Calculated properties

* zinc-blende CdTe (space group F4̄3m), native Te interstitial (Teᵢ), μ_tot(q = +1) = 1 μB, μ_tot(q = 0) = 0 μB: DD-r2SCAN (remark: such values missed their lab check) Franck–Condon energy EFC in final charge state +1, from the ground-state geometry of initial charge state 0 0.24 eV, dimensionless Huang–Rhys coupling constant S for the defect relaxing in charge state +1 from its charge 0 geometry 46, ħω_eff, charge state q = +1, along the +1/0 configuration coordinate 5 meV, Franck–Condon energy EFC in final charge state 0, from the ground-state geometry of initial charge state +1 0.29 eV, dimensionless Huang–Rhys coupling constant S for the defect relaxing in charge state 0 from its charge +1 geometry 38, ħω_eff, charge state q = 0, along the +1/0 configuration coordinate 7 meV
* α-cristobalite SiO₂(101) with 4.9 Q³ silanols/nm², C atom (in C12H14O3Y; bonded to 3 C and Y; C-C 1.41 to 1.49 Å, C-Y 2.71 Å) of the adsorbed product of the step O-Y(MeCp)2* + O3 → O-Y(MeCp)(MeCpO3)* (earlier: Y(MeCp)3 binds at O-H and loses MeCp as MeCpH), 0.61 nm⁻² coverage: HSE06 ΔSCF on r2SCAN+rVV10 geometries (remark: not checked against measurements; the product may have lower forms) core-level C 1s binding-energy shift (relative to C bonded to 3 C and Y in gaseous Y(MeCp)3) 0.81 eV
* adsorbed H₂O → adsorbed OH + adsorbed H on θ-CuAl₂(101) with Al/Cu termination: harmonic transition-state theory on RPBE//rev-vdW-DF2 200 °C forward rate constant, log10(k/s⁻¹) 9.2, 300 °C forward rate constant, log10(k/s⁻¹) 9.8, 400 °C forward rate constant, log10(k/s⁻¹) 10.3, log10 kb (s⁻¹ per site, unit coverages) at 300 °C 2.3, log10 of the fraction of gas-phase collisions with the surface that lead to reaction at 300 °C -4.1
* rock-salt MgO, complex of N on the O site and an interstitial H atom (N_O–Hᵢ), charge -1, spin 1/2, about Cs symmetry, nucleus: O with 1 H at 1.91 Å and 6 Mg at 2.02 to 2.26 Å, 1.91 Å from the atom with the most spin, mean of 2 alike: DFT-HSE06 (remark: this charge is never the stable one) principal component of A(¹⁷O) with the smallest absolute value -71.5 MHz, principal component of A(¹⁷O) with the second-largest magnitude -71.6 MHz, oxygen-17 hyperfine interaction tensor eigenvalue farthest from zero -134 MHz, A_iso^core(¹⁷O) 16.2 MHz
* gas-phase dissociation W(CO)4(PMe3) → W(CO)4 + PMe3: r2SCAN-D4//ωB97X-D3(BJ) (remark: not checked against measurements) BDE(0 K) 2.23 eV
* Ga₂O₃ in the amorphous phase, Ga atom (bonded to 5 O at 1.89 to 2.07 Å), no defects, quench #7: LAK on r2SCAN geometries (remark: such values missed their lab check; a learned potential made the glass) ⁷¹Ga quadrupolar coupling constant C_Q -17.3 MHz
* the aqueous cleavage of the Ge-Ge bond of GeH2(GeH3)-GeH3 (a cluster model of germanium) by HF, no further explicit waters, etchant at 1 mol/L, direct path with no adduct: ωB97M-V/C-PCM//B3LYP-D4 (remark: this method missed its lab check; the change with temperature is unreliable; ωB97M-V's barriers for Ge and SiGe are far above those from measured etch rates) log10 k (Eyring, per bond, k in s⁻¹, 80 °C, 1 M etchant) -19.6
* bare CoSi2(111), ending in a Si-Co-Si trilayer, N atom (bonded to 2 N, and to Co of the surface) of intact adsorbed benzotriazole, coverage 0.91 per nm²: r2SCAN on r2SCAN+rVV10 geometries N Bader charge (ground state) -0.18 e, Bader atomic charge q(N) in the core-hole final state, hole charge counted -0.52 e, core-hole-induced increase in the adsorbate's Bader electron count (overestimates CT) 1.08
* TiSi₂O₆ glass, one CH4 molecule: r2SCAN on r2SCAN+rVV10 geometries (remark: not checked against measurements; a learned potential made the glass; in some cells a lower path may be missing) gas permeation barrier, taken as the maximum insertion energy along the easiest path through the glass with respect to the free gas (median of 5 supercells) 2.11 eV
* reaction Ir(EtCp)(cod)* → Ir(cyclo[C(CHCH3)CHCHCHCH])(cod)* + H* on Ir(211) precovered with 7.7 O per nm², 1.82 nm² cell, cod: 1,5-cyclooctadiene: optB88-vdW//rev-vdW-DF2 (remark: the same calculation in rev-vdW-DF2 missed its lab check on clean surfaces' barriers; any barrier to entering the layer is left out) TS energy vs. gas-phase reactant -1.31 eV
* Ru (space group P6₃/mmc), ordered alloy with Cu on 1 of 16 Ru sites, neutral Ru₁₅Cu supercell, space group P6̄m2, uniaxial tension along [0001], all other stress components relaxed: DFT-r2SCAN (remark: run without spin, though a magnetic state lies lower at the highest stress) E_strain at tensile strain ε = 1% 2.1 meV/atom, E_strain at tensile strain ε = 2.5% 12.9 meV/atom, E_strain at tensile strain ε = 5% 48.9 meV/atom, E_strain at tensile strain ε = 7.5% 102.8 meV/atom, E_strain at tensile strain ε = 8.8% 134.3 meV/atom, E_strain at tensile strain ε = 10% 167.2 meV/atom
* amorphous In-Zn oxide (In:Zn = 1:5), hydroxyl's O at interstitial H (charge +1): r2SCAN ΔSCF (remark: a learned potential made the glass; without the cell's charged background, about 0.2 eV higher per unit of positive charge; some sites include a lasting rearrangement of the glass) average O 1s binding energy shift of 27 sites with respect to the O average in the defect-free film 1.48 eV, minimum ΔEB(O 1s) over 27 sites, referenced to the mean for O in the defect-free film 0.77 eV, ΔBE(O 1s) relative to the O mean in the defect-free film (max of 27 sites) 2.48 eV, O 1s XPS binding energy shift from the oxygen average of the defect-free film, mean of the 6 sites coordinated to 1 In and 2 Zn 1.52 eV, ΔEB(O 1s) relative to the O average in the defect-free film (mean of the 19 sites coordinated to 3 Zn) 1.53 eV